DFT results

[r2SCAN] ScAl7N8 [Cm], K on Sc's site, an ordered alloy: net atomic charge of K from Bader analysis, defect charge state -2 = 0.67 e